DFT results

Crystal	Space group	Functional	E_ads(N) with this run's functional [eV]
Y4Ir2Cl (0001)	R-3m	r2SCAN+D4	-1.33